Computed values

With HSE06, we obtain for cubic cadmium peroxide in Pa-3, No. 205 a net magnetization of 0.00 μB/atom.
With r²SCAN, we obtain for Au17OsZr36C18 in P-6m2, No. 187 a net magnetization of 0.00 μB/atom.
Calculations on SnAl3Mn4 in P4/nmm, No. 129 with r²SCAN yield a net magnetization of 0.00 μB/atom.
Calculations on BiSr2I in I4_1/amd, No. 141 with r2SCAN+rVV10 yield a net magnetization of 0.00 μB/atom.